{"compound": "SrPb2Te3", "space_group": "P-3m1", "system": "neutral Te vacancy (next to 3 Pb and 3 Sr), 24-atom cell, from the pure elements", "method": "LDA", "remark": "doubtful: it includes the strain energy of another functional's geometry", "formation energy E_f [eV]": 2.99}
{"compound": "SrAuZnSi2", "space_group": "I-4m2", "system": "neutral Sr vacancy, 25-atom cell, from the pure elements", "method": "PBEsol", "formation energy E_f [eV]": 3.54}
{"compound": "Pt3Ag2", "space_group": "P1", "system": "neutral Pt vacancy (site 2 of 6), 30-atom cell, Pt-rich", "method": "PBEsol", "formation energy E_f [eV]": 1.44}
{"compound": "TiIrAl₃", "space_group": "Pm-3m", "system": "neutral boron interstitial, 30-atom cell, from the pure elements", "method": "r2SCAN", "formation energy E_f [eV]": 2.74}
{"compound": "Ba₂Ag₃InAl₄", "space_group": "P-4m2", "system": "neutral aluminum-site vacancy (site 3 of 3), 30-atom cell, from the pure elements", "method": "PBEsol", "formation energy E_f [eV]": 0.72}
{"compound": "HfSn2Se6", "space_group": "P-3m1", "system": "neutral Se vacancy (site 3 of 3), 36-atom cell, from the pure elements", "method": "PBEsol", "remark": "doubtful: it includes the strain energy of another functional's geometry", "formation energy E_f [eV]": 1.12}
{"compound": "NaSrAs", "space_group": "F-43m", "system": "neutral lithium interstitial, 24-atom cell, from the pure elements", "method": "PBEsol", "formation energy E_f [eV]": 0.68}
{"compound": "TmFe₄Cu₃O₁₂", "space_group": "Im-3", "system": "neutral iron-site vacancy, 40-atom cell, from the pure elements", "method": "PBEsol", "formation energy E_f [eV]": 3.75}
{"compound": "MgIrP", "space_group": "P31m", "system": "neutral oxygen interstitial, 27-atom cell, from the pure elements", "method": "r2SCAN", "formation energy E_f [eV]": 0.02}
{"compound": "Ba₂IrPt₃Ge₄", "space_group": "P-4m2", "system": "neutral platinum self-interstitial, 30-atom cell, from the pure elements", "method": "TM", "remark": "doubtful: it includes the strain energy of another functional's geometry", "formation energy E_f [eV]": 1.15}
{"compound": "Sc₄Pt₂PdCu", "space_group": "R-3m", "system": "neutral palladium-site vacancy, 32-atom cell, from the pure elements", "method": "r2SCAN", "formation energy E_f [eV]": 1.78}
{"compound": "ordered Mg₀.₂₅Zn₀.₇₅S₀.₅Se₀.₅", "space_group": "R3m", "system": "neutral selenium-on-sulfur antisite defect (next to 1 Mg and 3 Zn), 32-atom cell, from the pure elements", "method": "PBEsol", "formation energy E_f [eV]": 0.27}
{"compound": "Ti₂Nb₃CN₄", "space_group": "P-6m2", "system": "neutral nitrogen-site vacancy (next to 3 Nb and 3 Ti), 40-atom cell, from the pure elements", "method": "PET-OMat-S (machine-learned potential)", "formation energy E_f [eV]": 3.38}
{"compound": "ordered Zr₂CSi₀.₅Sn₀.₅", "space_group": "P-6m2", "system": "neutral silicon-on-carbon antisite defect, 32-atom cell, from the pure elements", "method": "vdW-DF3-opt2", "remark": "doubtful: it includes the strain energy of another functional's geometry", "formation energy E_f [eV]": 2.46}
{"compound": "TiGe₃O₈", "space_group": "P2/m", "system": "neutral oxygen-site vacancy (site 4 of 4), 48-atom cell, from the pure elements", "method": "LDA", "remark": "doubtful: it includes the strain energy of another functional's geometry", "formation energy E_f [eV]": 5.47}
{"compound": "Zn6SSe2Te3", "space_group": "Cm", "system": "neutral Zn interstitial, 24-atom cell, from the pure elements", "method": "MACE-MPA-0 (machine-learned potential)", "formation energy E_f [eV]": 1.84}
{"compound": "Ba₅Ga₂Sb", "space_group": "Fmmm", "system": "neutral gallium-site vacancy (site 2 of 2), 32-atom cell, from the pure elements", "method": "PET-MAD-S 1.6 (machine-learned potential)", "remark": "doubtful: it relaxed to a cell whose proportions differ from the given one's by over 8%", "formation energy E_f [eV]": 1.60}
{"compound": "Hf₂ZrNbN₄", "space_group": "I-4m2", "system": "neutral nitrogen self-interstitial, 32-atom cell, from the pure elements", "method": "r²SCAN+SOC", "remark": "doubtful: it includes the strain energy of another functional's geometry", "formation energy E_f [eV]": 2.96}
{"compound": "Pd14AuBi", "space_group": "P4/mmm", "system": "neutral Pd vacancy (site 2 of 5), 32-atom cell, from the pure elements", "method": "r²SCAN+SOC", "formation energy E_f [eV]": 1.42}
{"compound": "Ga₂Te₅", "space_group": "C2/m", "system": "neutral tellurium-on-gallium antisite defect, 35-atom cell, Te-rich", "method": "HSE06+D3(BJ)", "remark": "doubtful: it includes the strain energy of another functional's geometry", "formation energy E_f [eV]": 1.31}
{"compound": "ordered Sn₀.₈Ge₀.₂S₀.₈Se₁.₂", "space_group": "P3m1", "system": "neutral sulfur-site vacancy (site 1 of 4), 45-atom cell, from the pure elements", "method": "MS-PBEl", "remark": "doubtful: it includes the strain energy of another functional's geometry", "formation energy E_f [eV]": -0.68}
{"compound": "AgCuHgSnTe₄", "space_group": "I-4", "system": "neutral mercury-on-copper antisite defect, 32-atom cell, from the pure elements", "method": "r2SCAN", "remark": "doubtful", "formation energy E_f [eV]": 0.26}
{"compound": "SrLa₂AlO", "space_group": "P4/mmm", "system": "neutral oxygen-site vacancy, 30-atom cell, from the pure elements", "method": "r2SCAN", "formation energy E_f [eV]": 7.37}
{"compound": "Sb₂SnSe₅", "space_group": "P1", "system": "neutral selenium-site vacancy (site 1 of 5), 32-atom cell, from the pure elements", "method": "r²SCAN+rVV10", "formation energy E_f [eV]": 1.26}
{"compound": "ordered HfSe₁.₅Te₀.₅", "space_group": "C2/m", "system": "neutral selenium-site vacancy (site 2 of 3), 24-atom cell, from the pure elements", "method": "OFR2", "remark": "doubtful: it includes the strain energy of another functional's geometry", "formation energy E_f [eV]": 4.18}
{"compound": "ZrFe₆P₄", "space_group": "P-6m2", "system": "neutral iron-on-phosphorus antisite defect (9-fold site), 33-atom cell, from the pure elements", "method": "HSE06", "remark": "doubtful: it includes the strain energy of another functional's geometry", "formation energy E_f [eV]": 6.37}
{"compound": "TiPtPd", "space_group": "Pnma", "system": "neutral palladium-site vacancy, 24-atom cell, from the pure elements", "method": "r2SCAN", "formation energy E_f [eV]": 1.65}
{"compound": "Fe₂NiZnN", "space_group": "P4/mmm", "system": "neutral nickel-site vacancy, 30-atom cell, from the pure elements", "method": "r2SCAN", "formation energy E_f [eV]": 0.77}
{"compound": "Mg₂Cd₃ZnSe₆", "space_group": "Cm", "system": "neutral magnesium-site vacancy (site 2 of 2), 36-atom cell, from the pure elements", "method": "PBEsol", "formation energy E_f [eV]": 4.75}
{"compound": "YB", "space_group": "Cmcm", "system": "neutral boron-site vacancy, 36-atom cell, B-rich", "method": "LDA", "remark": "doubtful: it includes the strain energy of another functional's geometry", "formation energy E_f [eV]": 2.47}
{"compound": "Al2PSb", "space_group": "R3m", "system": "neutral Al vacancy (next to 3 P and 1 Sb), 72-atom cell, from the pure elements", "method": "PBEsol", "remark": "doubtful", "formation energy E_f [eV]": 2.45}
{"compound": "ScAgGa", "space_group": "P31m", "system": "neutral H interstitial, 27-atom cell, from the pure elements", "method": "PBEsol", "formation energy E_f [eV]": -0.17}